crystal; space group; system; functional; remark; result
amorphous In-Ga oxide (In:Ga = 2:1); -; "O atom (bonded to 3 In and 1 Ga; 2.67 Å from the defect) at an O vacancy holding one H (charge +1; as H on metal; the missing O was bonded to 2 In and 1 Ga; nearest metals In at 1.9 Å, Ga at 2.0 Å, In at 2.5 Å, In at 3.4 Å and In at 3.4 Å)"; LAK on r²SCAN geometries; "such values missed their lab check; a learned potential made the glass"; ¹⁷O quadrupolar coupling constant C_Q 2.26 MHz
In-Ga-Zn oxide (amorphous, 1:1:2 metal atomic ratio); -; O atom (neighbours Zn at 1.96 Å (which has 4 O), In at 2.03 Å (4 O), In at 2.07 Å (5 O)), defect-free, melt-quenched sample 8; r²SCAN ΔSCF; "not checked against measurements; a learned potential made the glass"; XPS chemical shift ΔEb of the O 1s level relative to its mean in the defect-free film -0.31 eV
diamond cubic Si; -; substitutional W (WSi), charge -1, spin 1/2, about D2d symmetry, nucleus: W with 4 Si at 2.41 Å, part of the defect and with the most spin; r²SCAN on HSE06 geometries; -; integrated spin magnetization in the atom's Voronoi volume 0.908 electrons
beta-Ga2O3; C2/m, no. 12; Sr substitutional on Ga (SrGa), charge +2, spin 3/2, on the Ga site with 6 O at a mean 2.00 Å, about Cs symmetry, nucleus: Ga with 4 O at 1.83 to 1.92 Å, 4.67 Å from the atom with the most spin, mean of 2 alike; DD-PBE0 on HSE06 geometries; "a lower, rearranged state exists; a state with opposed spins is lower; the ground state is unsure; the sign means little, as η is near 1"; nuclear quadrupole coupling constant (NQCC) of gallium-69 26.0 MHz
monoclinic ZrO2; -; Mg substitutional on Zr complexed with a Cl substitutional on O (MgZr–ClO), charge -2, spin 1/2, on the O site with 3 Zr at a mean 2.09 Å, about C1 symmetry, nucleus: Zr with 6 O at 2.12 to 2.29 Å and 1 Cl at 2.48 Å, with the most spin; DD-PBE0 on HSE06 geometries; "hardly checked against measurements for such a metal; the orbital term is left out, and may be large; the isotropic part lacks core polarization"; anisotropic component (A∥ − A_iso)/2 of the ⁹¹Zr hyperfine tensor -10.9 MHz
HCOOH* → CHOH* + O* on Mo(321) precovered with 5.4 I/nm²; -; surface cell area 1.11 nm²; rev-vdW-DF2; "this method missed its lab check on clean surfaces' barriers; the layer rearranges into a higher form than its reference, and a lower one may exist"; "activation energy from the adsorbed reactant 0.20 eV; reverse reaction barrier with respect to separately adsorbed products 1.17 eV; transition-state energy relative to that on the clean surface, both referenced to the gas phase 1.05 eV"
amorphous In-Ga-Zn oxide (In:Ga:Zn = 3:2:1); -; "In atom (with a share of the trapped electrons; neighbours O at 2.15, 2.23, 2.23 and 2.33 Å; nearest metal Zn at 2.97 Å; 1.74 Å from the defect) at an O vacancy (charge 0; the missing O was bonded to 1 In, 1 Ga and 2 Zn; nearest metals In at 1.7 Å, Zn at 1.9 Å, Zn at 2.2 Å, Ga at 2.6 Å and In at 3.6 Å)"; r²SCAN ΔSCF; "not checked against measurements; a learned potential made the glass; includes a lasting rearrangement of the glass"; XPS chemical shift ΔEb of the In 3d level relative to its mean in the defect-free film -0.34 eV
NiAl (110) (bare starting surface, added chlorine coverage 4.3 nm⁻²); -; recoil ejection of Cl from the surface, kick along the outward normal to the Cl atom, which has 1 Cl-Ni and 1 Cl-Al bonds to the surface and is outermost, 0.92 nm² cell at 0 K; r²SCAN molecular dynamics; "not checked against measurements; the fragment may still share charge with the slab where its flight was stopped"; "critical recoil energy 3.85 eV; minimum recoil energy for ejection over the removal energy at frozen geometry 1.11"
gas-phase protolysis TaH3Cp2 + CH3SH → TaH2(CH3S)Cp2 + H2; -; -; transition-state theory with Eckart tunneling on ωB97M-V//ωB97X-D3(BJ); this method missed its lab check on rates; "decadic logarithm of the fraction of reactive collisions in the infinite-pressure limit at 100 °C -23.5; decadic logarithm of the fraction of reactive collisions in the infinite-pressure limit at 200 °C -19.6; decadic logarithm of the fraction of reactive collisions in the infinite-pressure limit at 300 °C -17.1; decadic logarithm of the fraction of reactive collisions in the infinite-pressure limit at 400 °C -15.2"
the reaction RhCl(CO)2* → RhCl(CO)* + CO* on Rh(111) precovered with 5.0 C2H5 per nm²; -; 1.01 nm² cell; r²SCAN+rVV10//rev-vdW-DF2; "the same calculation in rev-vdW-DF2 missed its lab check on clean surfaces' barriers; the saddle has no imaginary mode on a rigid slab; the slab's lower magnetic state isn't used; the top lies below the separated reactants or products"; "Ea,app (from the gas-phase reactant) -2.85 eV; transition-state energy relative to that on the clean surface, both referenced to the gas phase 0.98 eV"
Ir(acac)(CO)2 adsorbed on Ir(211) precovered with 7.7 CO per nm²; -; 1.82 nm² cell, acac: acetylacetonate; rev-vdW-DF2; "this method missed its lab check on clean surfaces; an adsorbed state may be short-lived; it may split as it lands"; "adsorption energy E_ads (negative = bound) -2.03 eV; adsorption energy relative to that on the clean surface (positive = destabilized) 2.33 eV"
Ge dangling bond backed by two Si and one Ge near the interface of SiO2 on relaxed Si0.5Ge0.5(001); -; 0.5 Å into the Si0.5Ge0.5 from interface 2, total charge 0, reaction: Ge• + NH3 → Ge-NH2 + H; LC-ωPBE; "one path at one site in one model; the bonds that change differ from those named; the released atom ends up bonded, not free; not checked against measurements"; activation energy of the reverse reaction 0.70 eV
entrance-channel complex of the gas-phase WH2Cl4 + AlH3 → WH3Cl3 + AlH2Cl exchange reaction; -; calculated as a singlet; PBE0-D3(BJ)//ωB97X-D3(BJ); not checked against measurements; ΔH(298 K) relative to separated reactants -120.4 kJ mol⁻¹
Si–N bond cleavage in SiF3-NHSi(CH3)3 (a cluster model of SiCN) by H3PO4 in aqueous solution; -; 3 additional explicit water molecules, 1 M etchant, associative mechanism; LC-ωPBE-D3(BJ)/SMD//B3LYP-D4; this method missed its lab check; "free energy of the pre-reaction complex with respect to the isolated reactants at 25 °C 31.7 kJ mol⁻¹; Gibbs free energy of the first intermediate (adduct) relative to the separated reactants at 25 °C 12.2 kJ mol⁻¹; G(TS2) − G(separated reactants) for H transfer at 25 °C 16.7 kJ mol⁻¹; G_rel of intermediate 2 (adduct, 25 °C, reference: reactants at infinite separation) -15.6 kJ mol⁻¹; Gibbs energy of the third activated complex (Si-O bond forming) minus the summed Gibbs energies of the individual reactants at 25 °C 2.6 kJ mol⁻¹; Gibbs energy of the third reaction intermediate (adduct) minus the summed Gibbs energies of the individual reactants at 25 °C -42.4 kJ mol⁻¹"
diamond-cubic Ge; Fd-3m; C on Ge's site next to N on Ge's site, at the measured lattice, charge -2, spin 1/2, about C1 symmetry; PBEsol on HSE06 geometries; probably depends on the cell's size; "total spin-up minus spin-down population of the C atoms 0.00 electrons; total spin-up minus spin-down population of the Ge atoms 1.00 electrons; total spin-up minus spin-down population of the N atoms 0.00 electrons"
amorphous SiO2 bearing 1.4 free OH groups per nm²; -; reaction Si* + H(Me2amd)(g) → Si(Me2amd)* + H* (on O) (Me2amd = N,N'-dimethylacetamidinate) at a top Si atom (originally bonded to 4 O), 1.45 nm² surface cell; rev-vdW-DF2//r²SCAN+rVV10; "not checked against measurements; another Si also takes a fifth neighbour, which the equation doesn't show; one patch of a glass that a learned potential made; the site is in a strained three-membered ring; the surface is metastable, as it has a lower form"; reaction energy of the ligand uptake step -1.60 eV